DFT results

Crystal  Symmetry  System  Method  Remark  Result
SrPdAs (11-20) surface  P6_3/mmc  4.2 Å thin film  HISS  doubtful: it includes the strain energy of another functional's geometry  E_surf 1.03 J/m²
Nb2AsP  Imm2  -  r²SCAN  -  unit-cell parameter a 3.388 Å; cell length b 10.22 Å; lattice parameter c 11.60 Å; density ρ 7.233 g/cm3; avg. NN distance r_NN 2.567 Å; minimum interatomic distance 2.557 Å
BaPtIn3  P4/nmm  v_In^× defect (next to 4 Pt), 30-atom simulation cell, with respect to the elemental phases  GGA-PBEsol  -  formation enthalpy 2.25 eV
LaAg3In2  P6_3/mmc  v_La^× defect, 36-atom host supercell  HSE  doubtful  N(E) within ~0.4 eV of E_F 0.393 states/eV per atom
CrPO5  P4/n  2D slab, 1 monolayer  optPBE-vdW  -  electron affinity 6.00 eV
FrRb2Ag3As2  R-3m  Si substituting for As, 1 in 8  HSE  -  calculated maximum bandgap in the neighbourhood of the Fermi energy 1.097 eV; calculated occupied-unoccupied gap 0.000 eV; total spin magnetic moment of the cell 1 μB; maximum atom-resolved spin moment 0.176 μB
Nb6CP2  C2/m  -  PBEsol+DMFT  -  largest screened d-shell local moment in the paramagnetic phase 0.062 μB; maximum equal-time d-shell moment 1.718 μB
CaV2O5  P2_1/m  -  evGW@r²SCAN  doubtful  calculated maximum bandgap in the neighbourhood of the Fermi energy 3.769 eV
CrAu12In3  P4/mmm  Ag substituting for In (site 1 of 2), 1 in 6  SevenNet-l3i5 (machine-learned potential)  -  substitution energy 0.23 eV
TiGeO4 (0 0 1) surface  P2_1/c  7.4 Å thin film  AM05  -  calculated minimum direct band gap 1.769 eV
Y4Au3Zn  P4/mmm  neutral Au vacancy (8-fold site), 32-atom cell, from the pure elements  HSE  doubtful: it includes the strain energy of another functional's geometry  formation enthalpy 2.05 eV
ordered Hf1.5Zr0.5O  Imma  -  r²SCAN+D3(BJ)-ATM  -  N(E) within ~0.4 eV of E_F 0.443 states/eV per atom
LaNbSi3  P6_3/mmc  -  GGA-PBEsol  -  V/N 19.0 Å³/atom
Pd2InSb  P-6m2  Mg_In defect, on 1 of 8 sublattice sites  optB88-vdW  -  N(E) within ~0.4 eV of E_F 0.480 states/eV per atom
Ru5Rh (10-10) surface  R32  6.7 Å thin film  HSE  -  electron work function 4.52 eV
Ga4BNP4  Cm  -  HSE  -  V/N 16.5 Å³/atom
Zr2Ru3NiSi3  Amm2  -  PET-OMat-S (machine-learned potential)  -  bulk elastic modulus 191 GPa
Mg25Mn2Se27  Imm2  close pair  HSE  -  minimum distance between the two manganese atoms 4.214 Å
AuSn (1 1 0) surface  Pnma  9.9 Å thin film  HSE  doubtful  N(E) within ~0.2 eV of E_F 0.318 states/eV per atom
Zn6Te5Se  I222  -  GGA-PBEsol  -  E_form -0.31 eV per atom
CuZn2P2O8  P-1  (001) surface, 6.1 Å film  r²SCAN+D3(BJ)  -  ionization energy 7.71 eV
D022 titanium trialuminide  -  -  LDA  -  N(E) within ~0.4 eV of E_F 0.466 states/eV per atom
ordered Cd0.2Hg0.8Se0.4S0.6  C2  -  PET-OMAD-S (machine-learned potential)  -  V/N 26.5 Å³/atom
NaTaOCl4  -  v_Ta^× defect in a sheet, 28-atom host supercell  r²SCAN  -  total spin magnetic moment of the cell 1 μB; maximum atom-resolved spin moment 0.284 μB